DFT results

Within LDA, murashkoite (iron monophosphide) is found to have a magnetic moment of 0.00 μB per atom.
Within PBEsol, α-cobalt (P63/mmc) is found to have a magnetic moment of 1.57 μB per atom. When Co (P63/mmc) is measured, the saturation moment per atom is 1.72 μB (from saturation magnetisation).